{"formula": "interstitial H in amorphous InGaZnO4 of low density (4.75 g/cm³)", "case": "168-atom sample no. 6", "xc": "HSE06 (relaxed in HSE06)", "remark": "a learned potential made the glass; the activation energy is too high, to judge by measurements", "percolation barrier for migration, referenced to the deepest site, charge +1 [eV]": 1.46}
{"formula": "(101) face of alpha-cristobalite SiO2 carrying 4.9 hydroxyls per square nanometre as single silanols", "case": "Cl atom (bonded to Al; accepting an H bond from O) of intact adsorbed AlCl, coverage 0.61 per nm²", "xc": "r²SCAN+rVV10", "remark": "at best metastable, as a reacted form is lower", "internuclear distance of the chlorine-aluminum bond [Å]": 2.22, "d(H···A) of the H-bond accepted from O [Å]": 2.37, "vertical position with respect to the top non-H surface atom prior to adsorption [Å]": 2.2}
{"formula": "OH-terminated amorphous HfO2 (6.7 OH nm⁻²)", "case": "C atom (in C2F3O2; bonded to 3 F and C) of reacted CF3COOH (split into C2F3O2 (on Hf) and H (on O)), coverage 0.84 per nm²", "xc": "r²SCAN on r²SCAN+rVV10 geometries", "remark": "one small patch, and a learned potential made the glass; other products may be lower", "C Bader charge (ground state) [e]": 1.85, "QTAIM charge of C in the presence of the core hole, including the hole's charge [e]": 0.92, "gain in QTAIM electron population of the adsorbate due to the core hole (exaggerates the charge transfer)": 0.12}
{"formula": "Cl-covered Si(110)", "case": "reaction H2(g) + Cl* → H* + HCl(g) (exchange with a surface group; the two bonds swap partners) at a surface Si atom, 1.25 nm² cell", "xc": "r²SCAN+rVV10", "remark": "includes the strain of a crowded layer", "zero-point correction to E_a from the adsorbed state [eV]": 0.06, "zero-point vibrational contribution to the energy of the activated complex, relative to the separated reactants [eV]": 0.09, "change in the pre-reaction adsorption energy on including ZPE [eV]": 0.03, "change in zero-point energy from the separated reactants to the separated products [eV]": 0.08}
{"formula": "MoHCp2 adsorbed on Mo(111)", "xc": "r²SCAN+rVV10//rev-vdW-DF2", "remark": "the same calculation in rev-vdW-DF2 missed its lab check; some starts fell apart, so it may be short-lived", "formation energy relative to Mo(s), CH4(g) and H2(g) [eV]": 8.07}